When a (11-20) slab of Co5 Pd1 (space group P-3m1, #164) (slab thickness = 7.6 Å) is calculated with HISS, the calculated band gap is 0.0 eV.
We ran rVV10 on a 2D sheet of Ag1 C1 N1 O1 (space group P2_1/m, #11) (3 ML) and found that its calculated band gap is 2.8 eV.
We ran DFT (r2SCAN) on Al3AsP2 (space group Cc) and found that its calculated band gap is 1.9 eV.
We ran HSEsol on the (100) surface of SnPtO4 (space group Cmmm) (13.1 Å film) and found that its calculated band gap is 1.3 eV.
When Al4 Ir3 Pt1 (space group P4/mmm, #123) is calculated with DFT (r2SCAN), the calculated band gap is 0.0 eV.
We ran vdW-DF2 on a thin film exposing the (110) face of Co1 Cu1 Pt2 (ca. 8 Å thick, outermost cobalt exchanged for aluminum) and found that its calculated band gap is 0.0 eV.
We ran HSE06+D3 on a sheet of BiSbTe3 (space group Pmn21) (1 layer) and found that its calculated band gap is 1.3 eV.
We ran MS-PBEl on a (010) slab of Ge5 S2 Se1 Te2 (space group Cm, #8) (slab thickness = 7.9 Å) and found that its calculated band gap is 0.5 eV.
We ran HSEsol on Hf2 Rh3 Zr3 (space group Immm, #71) and found that its calculated band gap is 0.0 eV.
When S4 Se4 Ti1 Zr3 (space group Cm, #8) is calculated with HISS, the calculated band gap is 1.3 eV.
We ran hybrid DFT (HSE06) on a (10-10) slab of Bi1 K1 Sr1 (space group P6_3/mmc, #194) (slab thickness = 10.2 Å) and found that its calculated band gap is 0.0 eV.
We ran HSE06@PBE on Al2 Ga2 In1 N6 Y1 (space group C2, #5) and found that its calculated band gap is 2.6 eV.
We ran HSE12+SOC on Al1 Ba1 F1 Si1 (space group P4/nmm, #129) (remark: doubtful: the k-mesh, or the interpolation on it, may be too coarse) and found that its calculated band gap is 0.2 eV.
We ran hybrid DFT (HSE06) on a (001) slab of Bi1 Lu1 O4 (space group P2/c, #13) (slab thickness = 10.8 Å) and found that its calculated band gap is 2.3 eV.
When a (10-10) slab of C1 Nb2 Ti1 (space group P6_3/mmc, #194) (slab thickness = 10.6 Å) is calculated with r2SCAN+SOC, the calculated band gap is 0.0 eV.
We ran hybrid DFT (HSE06) on Br3 Cl1 Fr1 K2 Rb1 (space group Pm, #6) and found that its calculated band gap is 5.3 eV.
When Al1 Cu2 Eu1 (space group C2/m, #12) is calculated with HISS, the calculated band gap is 0.0 eV.
We ran hybrid DFT (HSE06) on Cl6 Cs1 Sn1 Y1 (space group P312, #149) and found that its calculated band gap is 4.8 eV.
We ran hybrid DFT (HSE06) on a (10-10) film of Ni2InGa2 (about 11 Å thick (on the ordered crystal's own axes)) and found that its calculated band gap is 0.0 eV.
When a (001) slab of A15 Cr (slab thickness = 12.9 Å) is calculated with hybrid DFT (HSE06), the calculated band gap is 0.0 eV. In experiments on bulk Cr (bcc, Im-3m), the band gap is 0 eV (a metal, no gap).
We ran hybrid DFT (HSE06) on a (11-20) slab of Ag1 Hf1 Zn1 (space group P-6m2, #187) (slab thickness = 6.8 Å) and found that its calculated band gap is 0.0 eV.
When a (10-10) slab of Se3 Sn2 Sr1 (space group P-3m1, #164) (slab thickness = 3.7 Å) is calculated with GW (G₀W₀@r2SCAN), the calculated band gap is 2.1 eV.
When a (110) slab of Ag1 Ti4 Zn1 (space group P4/mmm, #123) (slab thickness = 4.2 Å) is calculated with DFT (r2SCAN), the calculated band gap is 0.0 eV.
When a (100) slab of Bi2 Nb4 Si1 (space group I4/mcm, #140) (slab thickness = 10.5 Å) is calculated with GAM, the calculated band gap is 0.0 eV.